Simulation summary

According to r2SCAN meta-GGA, the (102) surface of Fe5SiB2 (I4/mcm) has a work function of 4.67 eV.
According to r2SCAN+U, IrV₂O₆ (iridium vanadium oxide) (P3̄1m) has a total magnetic moment per atom of 0.11 μ_B/atom.
At the a test of r2SCAN's magnetic order (no splitting calculated) level, Tb₆OsO₁₂ (terbium osmium oxide) (R3̄) (remark: not an altermagnet) shows an average altermagnetic spin splitting (HSE06) of 0.000 eV.
According to spin-polarised G₀W₀@HSE06 (with r2SCAN+U's spin-orbit coupling added), Li₄NbO₅ (lithium niobium oxide) (P1̄) (start: HSE06) has an exchange splitting of the conduction band minimum from G0W0 on top of HSE06 including spin-orbit coupling of 3.80 eV and a HSE06+G0W0+SOC energy of the lowest empty d level relative to the conduction band minimum of 3.75 eV.
At the r2SCAN meta-GGA level, BaY₂TiO₆ (barium yttrium titanium oxide) (R3) shows a computed bandgap of 3.62 eV.
According to r2SCAN meta-GGA, Zr₅B₃ (zirconium boride) (R3̄m) has a mass density of 6.24 g/cm^3, a signed distance to the hull of all other phases (positive above) of 39 meV per atom, an atomization energy per atom of 6.44 eV/atom and an electronic density of states at the Fermi level N(EF) of 0.44 per eV per atom.
According to r2SCAN+U, ZrV₂O₆ (zirconium vanadium oxide) (Pnma) has an atomic volume of 10.3 Å³/atom.
According to HSE06 hybrid DFT, Sr3Tc2O7 (I4/mmm) has a computed minimum direct energy gap of 3.16 eV, a mass density of 5.96 g/cm^3 and a signed distance to the hull of all other phases (positive above) of -2 meV per atom.